Computed values

| Formula | Case | Theory | Remark | Ru 3d5/2 core-level binding energy (CLBE, Fermi-level reference, aligned to one measured peak) [eV] | Ru 3d5/2 relative binding energy (substrate line set to zero) [eV] | Ru 3d5/2 XPS shift due to initial-state effects, measured from the substrate's own peak [eV] | Relaxation contribution to the Ru 3d5/2 chemical shift with respect to the substrate peak [eV] |
|---|---|---|---|---|---|---|---|
| clean Ru(0001) | Ru atom (in C9H10O3Ru; bonded to 4 C and O, and to 2 Ru of the surface) of reacted tricarbonyl(2,3-dimethylbutadiene)ruthenium (split into C8H10O2Ru (on Ru) and CO (on Ru)), adsorbed at a surface density of 0.99 × 10¹⁴ per cm² | r2SCAN ΔSCF on r2SCAN+rVV10 geometries | its lab check passed, but had no case like this; other products may be lower; less sure for a transition metal in a compound | 280.25 | 0.26 | -0.18 | 0.44 |